Within rVV10, InGeCrF<sub>6</sub> [P3] (+0.75% strain applied along the [11-20] axis) is found to have a max. atomic spin moment m<sub>s</sub> of 2.473 Bohr magnetons, a strain energy of 0.114 meV atom⁻¹ and an applied uniaxial stress (σ > 0 for tension) of 0.295 GPa.

Hf<sub>4</sub>CB<sub>3</sub> [Pm-3m] was studied in DFT (LDA), where its enthalpy of formation equals -0.55 eV atom⁻¹.

Within DFT-r2SCAN, Ta4NiIr7 [C2/m] (-2% biaxial strain in the (001) plane) is found to have a unit cell dimension a of 7.713 Å, a cell length b of 7.457 Å, a c of 6.412 Å, a density of 20.09 g cm⁻³, an average distance from each atom to its closest neighbor of 2.668 Å and a distance from nickel to the closest atom in its first coordination shell of 2.682 Å.

Within DFT-PBEsol, ZnSrBaTeO<sub>6</sub> [Cm] is found to have a static dielectric constant ε<sub>0</sub> of 25.2.

Within DFT-r2SCAN, CuAg<sub>2</sub> [I4/mmm] is found to have a min. optical phonon freq. at Γ (imag. as negative) of 94.47 cm^-1, a basal-plane ρ<sub>e</sub>-ph at 300 K of 2.512 μΩ cm, a c-axis electron-phonon resistivity at 300 K of 2.441 μΩ cm, an electron-phonon coupling constant λ of 0.174 and an electron mean free path (EMFP) at 300 K of 34.50 nm.

MgGeN<sub>2</sub> (magnesium germanium nitride) [R-3m] was studied in N12 (remark: without LO-TO splitting), where its top zone-centre optical mode equals 677 cm^-1.

RbMgCsF4 [I4mm] was studied in DFT-r2SCAN, where its enthalpy of formation equals -3.35 eV atom⁻¹.

Within DFT-r2SCAN, AgHfSc<sub>4</sub> [P4/mmm] is found to have a mean atomic volume of 22.9 Å³/atom.